We ran PET-OMAD-S (machine-learned potential) on MoVSi2 (P2/m) and found that its formation energy is -0.3 eV/atom.

When In4GaP5 (I-4) is calculated with r²SCAN+D3(BJ)-ATM, the formation energy is -0.4 eV/atom.

We ran PET-OMat-S (machine-learned potential) on W3VC2N2 (R-3m) and found that its formation energy is -0.1 eV/atom.

When Zn3BN3 (P4/mmm) is calculated with MACE-MPA-0 (machine-learned potential), the formation energy is 0.0 eV/atom.

When GdSbO4 (P2/c) is calculated with HSE, the formation energy is -2.4 eV/atom.

When CuAl7 (P-1) is calculated with HSE (remark: doubtful: it includes the strain energy of another functional's geometry), the formation energy is 0.0 eV/atom.

We ran r²SCAN+SOC on Ti2NbCu (Fm-3m) and found that its formation energy is 0.0 eV/atom.

We ran r²SCAN+rVV10 on Sn6As5P (Cm) and found that its formation energy is -0.1 eV/atom.

When Co3Ir3Ni2Si4 (I-42m) is calculated with PET-OMat-S (machine-learned potential), the formation energy is -0.4 eV/atom.

We ran MACE-MPA-0 (machine-learned potential) on Lu4Pt4AlGa (C2/m) and found that its formation energy is -1.2 eV/atom.

We ran DFT-LDA on LuYO3 (P2/m) and found that its formation energy is -3.9 eV/atom.

When Ta2WTi2C5 (P3m1) is calculated with HSE (remark: doubtful: it includes the strain energy of another functional's geometry), the formation energy is -0.2 eV/atom.

When RbIrSe2 (P-3m1) is calculated with WC (remark: doubtful: it includes the strain energy of another functional's geometry), the formation energy is -0.6 eV/atom.

When V2Cr3 (I4/mmm) is calculated with HSE, the formation energy is 0.5 eV/atom.

When Ca3Pd6Sn2Pb (C2/m) is calculated with GGA-PBEsol, the formation energy is -0.6 eV/atom.

When ScZr2Al (I-4m2) is calculated with GGA-PBEsol, the formation energy is -0.3 eV/atom.

We ran r²SCAN on AgSiP (R3m) and found that its formation energy is -0.1 eV/atom.

When BaSrPdAg (Amm2) is calculated with GGA-PBEsol, the formation energy is -0.4 eV/atom.

We ran BEEF-vdW on Ni2AuGa (Fm-3m) and found that its formation energy is -0.1 eV/atom.

When Ti5Ta (P-62m) is calculated with r²SCAN, the formation energy is 0.1 eV/atom.

We ran rev-vdW-DF2 on tin arsenide (SnAs) (C2/m) (remark: doubtful: it includes the strain energy of another functional's geometry) and found that its formation energy is 0.0 eV/atom.

We ran GGA-PBEsol on Sn4GeSeTe4 (R3m) and found that its formation energy is -0.3 eV/atom.

When Ba4Mg2PtAuSn4 (Imm2) is calculated with r²SCAN, the formation energy is -0.7 eV/atom.

We ran PET-MAD-S 1.6 (machine-learned potential) on Hg4ZnS4Te (Imm2) and found that its formation energy is -0.3 eV/atom.